crystal & case & theory & remark & result \\
\hline
[Zn(H2O)6]²⁺ + C3H10N2 = [Zn(C3H10N2)(H2O)4]²⁺ + 2 H2O (aqueous) & ligand, in any protonation state: 1,3-diaminopropane & LC-ωPBE-D3(BJ)/SMD//B3LYP-D4 with no outer waters & the same calculation in ωB97M-V/SMD missed its lab check; the method's mean absolute error on like measurements is 8.8 log units & base-10 logarithm of the binding constant K at 25 °C 13.2 \\
[Pb(H2O)6]²⁺ + C3H4N2 = [Pb(C3H4N2)(H2O)4]²⁺ + 2 H2O (aqueous) & ligand, in any protonation state: pyrazole & r2SCAN-D4/SMD//B3LYP-D4 with no outer waters & the same calculation in ωB97M-V/SMD missed its lab check; the method's mean absolute error on like measurements is 8.8 log units & base-10 logarithm of the binding constant K at 25 °C -0.6 \\
replacement of H2O in [TiF4(H2O)2] by F⁻ to form [TiF5(H2O)]⁻ in aqueous solution & - & ωB97M-V/SMD//B3LYP-D4 with 12 explicit outer waters & this method missed its lab check; the method's mean absolute error on like measurements is 1.8 log units & base-10 logarithm of the binding constant K at 25 °C 6.3; standard Gibbs free energy of reaction at 25 °C -35.8 kJ mol⁻¹ \\
formation of [Ni(C2H4NO2)(H2O)4]⁺ from [Ni(H2O)6]²⁺ and C2H4NO2⁻ with release of 2 H2O in aqueous solution & ligand, in any protonation state: acetohydroxamate & r2SCAN-D4/SMD//B3LYP-D4 with no outer waters & the same calculation in ωB97M-V/SMD missed its lab check; the method's mean absolute error on like measurements is 8.8 log units; a structure keeps a stray imaginary mode & base-10 logarithm of the binding constant K at 25 °C 17.8 \\
reaction [Ru(H2O)6]³⁺ + C2H6O7P2²⁻ ⇌ [Ru(C2H6O7P2)(H2O)4]⁺ + 2 H2O in aqueous solution & ligand, in any protonation state: 1-hydroxyethane-1,1-diphosphonate & r2SCAN-D4/SMD//B3LYP-D4 with no outer waters & the same calculation in ωB97M-V/SMD missed its lab check; the method's mean absolute error on like measurements is 8.8 log units & base-10 logarithm of the binding constant K at 25 °C 27.2 \\
formation of [Hg(C3H4N2)(OH)(H2O)]⁺ from [Hg(H2O)6]²⁺ and C3H3N2⁻ with release of 4 H2O in aqueous solution & ligand, in any protonation state: pyrazole & DLPNO-CCSD(T)/CBS//B3LYP-D4 plus ωB97M-V/SMD solvation with no outer waters & the same calculation in ωB97M-V/SMD missed its lab check; the method's mean absolute error on like measurements is 9.5 log units & base-10 logarithm of the binding constant K at 25 °C 33.3 \\
binding of SO3²⁻ to [Co(H2O)6]²⁺ yielding [Co(SO3)(H2O)5] + H2O in aqueous solution & ligand, in any protonation state: sulfite & r2SCAN-D4/SMD//B3LYP-D4 with no outer waters & the same calculation in ωB97M-V/SMD missed its lab check; the method's mean absolute error on like measurements is 8.8 log units & base-10 logarithm of the binding constant K at 25 °C 17.2 \\
the aqueous equilibrium [Bi(H2O)8]³⁺ + H2PO4⁻ ⇌ [Bi(H2PO4)(H2O)7]²⁺ + H2O & ligand, in any protonation state: phosphate & LC-ωPBE-D3(BJ)/SMD//B3LYP-D4 with no outer waters & the same calculation in ωB97M-V/SMD missed its lab check; the method's mean absolute error on like measurements is 8.8 log units & base-10 logarithm of the binding constant K at 25 °C 7.1 \\
complexation equilibrium [Mg(H2O)6]²⁺ + Cl⁻ ⇌ [MgCl(H2O)5]⁺ + H2O in water & - & ωB97M-V/SMD//B3LYP-D4 with no outer waters & this method missed its lab check; the method's mean absolute error on like measurements is 8.1 log units & base-10 logarithm of the binding constant K at 25 °C 4.7; standard Gibbs free energy of reaction at 25 °C -26.9 kJ mol⁻¹ \\
displacement of one H2O from aqueous [Ru(H2O)6]³⁺ by Br⁻ to form [RuBr(H2O)5]²⁺ & - & PBE0-D3(BJ)/SMD//B3LYP-D4 with 12 explicit outer waters & the same calculation in ωB97M-V/SMD missed its lab check; the method's mean absolute error on like measurements is 2.2 log units & base-10 logarithm of the binding constant K at 25 °C 1.4 \\
displacement of one H2O from [Ni(H2O)6]²⁺(aq) by C3H3N2⁻(aq) to form [Ni(C3H4N2)(OH)(H2O)4]⁺(aq) & ligand, in any protonation state: imidazole & r2SCAN-D4/SMD//B3LYP-D4 with 12 explicit outer waters & the same calculation in ωB97M-V/SMD missed its lab check; the method's mean absolute error on like measurements is 1.9 log units & base-10 logarithm of the binding constant K at 25 °C 14.1 \\
ligand exchange [Sn(H2O)5]²⁺ + C3H2O4²⁻ ⇄ [Sn(C3H2O4)(H2O)2]⁰ + 3 H2O in aqueous medium & ligand, in any protonation state: malonate & ωB97M-V/SMD//B3LYP-D4 with no outer waters & this method missed its lab check; the method's mean absolute error on like measurements is 8.1 log units & base-10 logarithm of the binding constant K at 25 °C 20.1; standard Gibbs free energy of reaction at 25 °C -114.8 kJ mol⁻¹ \\
formation of [Fe(C3H4N2)(H2O)5]³⁺ from [Fe(H2O)6]³⁺ and C3H4N2 in water with loss of H2O & ligand, in any protonation state: pyrazole & r2SCAN-D4/SMD//B3LYP-D4 with 12 explicit outer waters & the same calculation in ωB97M-V/SMD missed its lab check; the method's mean absolute error on like measurements is 1.9 log units & base-10 logarithm of the binding constant K at 25 °C 1.6 \\
aqueous-phase complex formation equilibrium [Co(H2O)6]³⁺ + H3SiO4⁻ ⇄ [Co(H3SiO4)(H2O)5]²⁺ + H2O & ligand, in any protonation state: silicate & ωB97M-V/C-PCM//B3LYP-D4 with no outer waters & the same calculation in ωB97M-V/SMD missed its lab check & base-10 logarithm of the binding constant K at 25 °C 34.3 \\
complex-formation equilibrium Cu(H2O)4⁺ + C3H5NO2S²⁻ = Cu(C3H5NO2S)(H2O)⁻ + 3 H2O in aqueous medium & ligand, in any protonation state: L-cysteinate & DLPNO-CCSD(T)/CBS//B3LYP-D4 plus ωB97M-V/SMD solvation with no outer waters & the same calculation in ωB97M-V/SMD missed its lab check; the method's mean absolute error on like measurements is 9.5 log units & base-10 logarithm of the binding constant K at 25 °C 26.5 \\
the aqueous equilibrium [Fe(H2O)6]³⁺ + C5H5N ⇌ [Fe(C5H5N)(H2O)5]³⁺ + H2O & ligand, in any protonation state: pyridine & r2SCAN-D4/SMD//B3LYP-D4 with 12 explicit outer waters & the same calculation in ωB97M-V/SMD missed its lab check; the method's mean absolute error on like measurements is 1.9 log units & base-10 logarithm of the binding constant K at 25 °C 0.7 \\